First-principles data

triclinic MoKS₂ [#2], +1% uniaxial strain along [100]; DFT (PBE); calculated electronic band gap: 0.8 eV
orthorhombic NbAl₃O₇ [#65]; SevenNet-0 (machine-learned potential); lowest Γ-point phonon frequency excluding acoustic modes (imaginary reported as negative): -352.3 cm-1
tetragonal Al₄Pt [#87]; DFT (PBEsol); V/N: 15 Å³/atom
Mg8SSe4Te3 [P3m1]; DFT (LDA); effective mass of electrons: 0.20 m_0
tetragonal NbCuKN₂ [#115], +0.8% biaxial strain in the (100) plane; DFT (PBE); V/N: 18 Å³/atom
tetragonal GaIn₂YN₄ [#139], on the lattice of YSc2GaN4; DFT (PBE); calculated Eg (direct): 0.607 eV
Mo3Ir [Pm-3n], +1.5% biaxial strain in the (110) plane; DFT (LDA); density of electronic states g(E) within roughly 0.2 eV on either side of the Fermi level: 1.252 states/eV per atom
ordered MoSeS₀.₅Te₀.₅, isolated sheet; PW91 (remark: doubtful); conduction band minimum below the vacuum level: 3.5 eV
hcp Cr; WC; density of electronic states g(E) within roughly 0.2 eV on either side of the Fermi level: 1.551 states/eV per atom; mean carrier speed at the Fermi energy: 3.230 10⁵ m/s
BaSrHf2O6 [Fm-3m]; WC; V/N: 14 Å³/atom
tetragonal ordered W₀.₅Mo₀.₅O₃ [#103], -1% biaxial strain in the (001) plane; DFT (PBEsol); calculated Eg (direct): 0.908 eV
wurtzite AlSb; DFT (LDA); calculated Eg (direct): 1.058 eV [measured: AlSb (zincblende, F-43m): smallest direct gap = 2.22 eV]
hexagonal SiO₂ [#180], +2% uniaxial strain along [11-20]; Vashishta (force field); ΔE vs. the undeformed cell: 1.141 meV atom⁻¹; longitudinal stress in uniaxial tension (+) or compression (−): 1.359 GPa
InI, isolated sheet, -0.5% uniaxial strain in its plane, at right angles to a shortest lattice vector; hybrid DFT (HSE06); calculated Eg (direct): 2.781 eV
Nb2O5 [Cmmm], +2.4% uniaxial strain along [100]; SevenNet-l3i5 (machine-learned potential); ΔE vs. the undeformed cell: 4.832 meV atom⁻¹; longitudinal stress in uniaxial tension (+) or compression (−): 4.564 GPa
MnFePtPd [P4mm], on the lattice of MnFePtNi; DFT (PBE); magnetic moment: 0.0 Bohr magnetons per atom